DFT results

C₅TiW₄ [R3̄m]
functional: r²SCAN
E_form: -0.35 eV per atom

BiMg3Al5Te9 [Pm]
functional: r2SCAN+rVV10
E_form: -0.61 eV per atom

K3Mn2HfO6 [C2]
functional: r2SCAN+U
E_form: -2.35 eV per atom

SrSmSbS4 [Pnma]
functional: r2SCAN+rVV10
E_form: -1.72 eV per atom

Al₄Be₃O₉ [P1]
functional: HSE
E_form: -2.99 eV per atom

BiMgTe [R3̄m]
functional: r²SCAN
E_form: -0.62 eV per atom

Na3Ca2SbO6 [Fddd]
functional: r²SCAN
E_form: -2.33 eV per atom

NaLi17Cu9Sn9 [P3m1]
functional: r2SCAN+rVV10
E_form: -0.30 eV per atom

C₂HfTi₂Tl₂ [R3̄m]
functional: r²SCAN
E_form: -0.63 eV per atom

AlN₃₆Ti₃₃ [P4mm]
functional: r²SCAN
E_form: -1.83 eV per atom

Ni3Pt8Be [P-3m1]
functional: r²SCAN
E_form: -0.20 eV per atom

ZrSiP [P4/nmm]
functional: r²SCAN
E_form: -0.87 eV per atom

Ba₇Hf₆Nb₂O₂₄ [R3̄m]
functional: HSE
E_form: -3.33 eV per atom

ordered Cs₀.₅Rb₀.₅VF₃ [P6₃/mmc]
functional: r2SCAN+U
E_form: -3.02 eV per atom

Ga₄HLa₄Ni₄ [I4̄2m], no spin
functional: r²SCAN
E_form: -0.56 eV per atom

CuNi3O7 [Cm]
functional: HSE
E_form: -0.51 eV per atom